Calculated properties

Crystal & Space group & Theory & Electric field gradient V$_{zz}$ at Zn [×10²¹ V/m²] & Asymmetry parameter of the electric field gradient at Zn & Magnitude of C$_{Q}$(Zn) [MHz] & Highest nuclear quadrupole resonance frequency of zinc [MHz] & Electric field gradient V$_{zz}$ at Be [×10²¹ V/m²] & Asymmetry parameter of the electric field gradient at Be \\
\hline
orthorhombic ZnBeSe$_{2}$ & Pmn2$_{1}$ & r2SCAN meta-GGA & -0.97 & 0.03 & 2.87 & 0.860 & -0.052 & 0.50 \\